According to r2SCAN on r2SCAN+rVV10 geometries, a surface Hf atom (bonded to 6 O, and to N of the adsorbate; 0.8 Å below the adsorbate-free surface's top heavy atom) beside the adsorbed product of the step SiH(NMe2)3 → SiH(NMe2)2* + NMe2* on bare monoclinic HfO2(-111) (coverage 0.76 per nm²) (remark: the product may have lower forms) has an initial-state Bader charge of Hf (no core hole) of 2.62 e and a Bader charge on Hf in the core-hole state, including the charge of the hole of 2.71 e.
According to RPBE//r2SCAN+rVV10, the reaction O-Si(SiCl3)Cl2* + H2O + NH3 → O-Si(SiCl3)Cl(OH)* + NH3·HCl (co-reactant's ligand exchange; following O-H* + Si2Cl6 → O-Si(SiCl3)Cl2* + HCl; the grafted Si is bonded to one O of the surface; SiCl3 = trichlorosilyl) on hydroxylated α-cristobalite SiO<sub>2</sub>(101) (single silanols, 4.9 OH/nm²) (1.63 nm² cell) (remark: r2SCAN+rVV10 missed its lab check on barriers) has an activation energy from the adsorbed state of 0.40 eV, a TS energy relative to isolated reactants of -0.29 eV and a back-reaction barrier from the surface-bound products of 0.87 eV.
At the TASK level, interstitial O near the interface of Al2SiO5 on GaN(0001) (3.1 Å into the amorphous Al2SiO5 from interface 2, the N face, (000-1), of GaN against Al2SiO5, bonded to 1 Al + 1 O at charge +1, bonded to 1 Al + 1 Si at charge -2) (remark: one site in one model; includes a wider rearrangement of the stack; the defect moves or rebonds away from this site; the same calculation in HSE06 missed its lab check) shows a 0/-2 trap level above the GaN valence band edge of 1.03 eV.
At the LC-ωPBE-D3(BJ)/SMD//B3LYP-D4 level, the aqueous cleavage of the Ti-O bond of TiF3-OSi(OH)3 (a cluster model of a silicate of Ti) by HCl (3 further explicit waters, etchant at 1 mol/L, its parts already together, a path on which the metal first binds the new group) (remark: this method missed its lab check; the change with temperature is unreliable; rough, as its top isn't a saddle; the metal has fewer neighbors than in many solids, so may react far more easily than its film; the metal may hold too few waters; ωB97M-V's barriers on metals are below measured ones; forms with a further bridge, which can be much lower, were left out) shows a log10 of the per-bond transition state theory rate in s⁻¹ at 80 °C with 1 M preformed etchant complex of 7.2.
According to HSE06 hybrid DFT, a sodium interstitial in hexagonal molybdenum ditelluride (remark: a lower state may be missing; this method missed its lab check) has a maximum stable charge state of 1 e and a minimum stable charge state of 0.00 e.
At the RPBE level, diffusion of the pair of substitutional Cl and a vacancy on Al sites along the Σ5 (210)[001] symmetric tilt grain boundary in L12 Al3Sc (remark: not checked against measurements) shows a segregation energy relative to the same defect in bulk Al<sub>3</sub>Sc (negative = favourable) of -2.07 eV.
At the PBE0-D3(BJ)//ωB97X-D3(BJ) level, the reactant complex of the gas-phase abstraction Rh(Me-amd)(CO)2 + Br → Rh(CH3NC(CH2)NCH3)(CO)2 + HBr (doublet; Me-amd: N,N'-dimethylacetamidinate) (remark: not checked against measurements) shows a ΔH_298 with respect to the isolated reactants of -143.3 kJ/mol.
At the transition-state theory on ωB97M-V//r2SCAN+rVV10 level, the reaction N-H* + Sb(OEt)3 → N-Sb(OEt)2* + EtOH (first ligand exchange) on β-Si<sub>3</sub>N<sub>4</sub>(0001) surface with 6.0 NH<sub>2</sub>/nm² and 6.0 NH/nm² (1.50 nm² cell) (remark: r2SCAN+rVV10 missed its lab check on barriers) shows a log10(k/s⁻¹) from the adsorbed state at 100 °C of 0.7, a log10(k/s⁻¹) from the adsorbed state at 200 °C of 3.2, a log10(k/s⁻¹) from the adsorbed state at 300 °C of 4.9 and a log10(k/s⁻¹) from the adsorbed state at 400 °C of 6.0.
According to r2SCAN molecular dynamics, one impact of a neutral 75 eV Ar atom on adsorbate-free Mo(110) (incident along the normal, aimed at a point 0.1 Å from the middle of the widest gap between the top atoms, on a line that passes 1.56 Å from Mo at the top and 1.72 Å from Mo at the top, slab at 0 K, depths below the host's highest atom, negative above it) (remark: one trajectory, not a mean) has a total kinetic energy of the slab atoms after 305.7 fs of 19.32 eV, a total kinetic energy of the slab atoms after 349.4 fs of 17.11 eV and a total kinetic energy of the slab atoms after 685 fs of 11.72 eV.
At the r2SCAN+rVV10 level, one NH3 molecule in amorphous GeSe2 (at one cell's bottleneck, centred 2 Å from the nearest atom of the undisturbed glass, closest contact H to Se 2.40 Å, at the transition state) (remark: a learned potential made the glass; a lower path may be missing; the top is approximate, as no saddle converged) shows a highest harmonic frequency of the guest (host atoms fixed) of 3510 cm⁻¹, an ω<sub>harm</sub> of the guest (2nd highest mode, fixed host) of 3460 cm⁻¹, a 3rd highest harmonic normal-mode frequency of the gas species with the glass network fixed of 3350 cm⁻¹, a 4th highest guest harmonic frequency in the frozen-host approximation of 1620 cm⁻¹, a 5th highest guest harmonic frequency in the frozen-host approximation of 1600 cm⁻¹ and a 6th highest guest harmonic frequency in the frozen-host approximation of 1180 cm⁻¹.
At the r2SCAN+rVV10 level, the etch step (*Ge)2(*GeH)Si(OH) + H2O(g) + H2O(g) → (*Ge)(*GeH)Si(OH)2 + *GeH + H2O(g) (H2O breaking the Si-Ge back bond, with a second H2O as the proton's relay) on OH/H-terminated Si<sub>0.5</sub>Ge<sub>0.5</sub>(100) (OH on Si and H on Ge in each dimer, alternating sides of the row) (at the Si that starts bonded to O at 1.66, Ge at 2.39, Ge at 2.39 and Ge at 2.46 Å, whose 2.39 Å bond breaks, 1.22 nm² cell) (remark: one random arrangement of the alloy) shows a Si-O distance at the transition state (a bond that the reaction forms) of 1.70 Å, a O-H distance at the transition state (a bond that the reaction forms) of 1.00 Å, a Ge-H distance at the transition state (a bond that the reaction forms) of 1.85 Å, an O···H distance in the TS, shorter of the two bonds that break of 1.18 Å, a transition-state O-H bond length, longer of the two bonds broken of 1.62 Å and a scissile Si–Ge bond length in the transition structure of 3.43 Å.
According to GGA-PBEsol, the band of the rock of CH3 bonded to N (the highest in wavenumber of 3 such; one mode per cell) at the reacting site before the step NMe2* → NMe* + CH3* (earlier: NMe2 is adsorbed alone) on bare ruthenium (0001) substrate (1.0 nm² cell) (remark: not checked against measurements) has a surface-normal component of the infrared intensity per cell of 3.3 km/mol.